Calculated properties

Q: What does DFT-r2SCAN give for Ge2S3 (space group P21/c)?
A: The calculated bandgap energy is 2.23 eV.

Q: What does DFT-HSE06 give for AlSrLiN2 (space group P21/c)?
A: The calculated bandgap energy is 3.47 eV.